Calculated properties

With DFT-PBE, we obtain for diamond cubic Si(111) (Fd-3m) (6.3 Å film, hydrogen-capped) a surface energy referenced to the bulk and molecular H2 of 0.087 J/m2.
With DFT (LDA), we obtain for diamond-cubic Ge(001) (Fd-3m) (8.5 Å film, hydrogen-capped) a surface energy referenced to the bulk and molecular H2 of 0.276 J/m2.
With PW91, we obtain for the (110) surface of zinc-blende SiGe (F-43m) (4.0 Å film, hydrogen-capped) (remark: doubtful: it includes the strain energy of another functional's geometry) a surface energy referenced to the bulk and molecular H2 of 0.088 J/m2.
Calculations on 3C-SiC(110) (F-43m) (4.7 Å film, hydrogen-capped) with DFT (LDA) (remark: doubtful: it includes the strain energy of another functional's geometry) yield a surface energy referenced to the bulk and molecular H2 of -0.190 J/m2.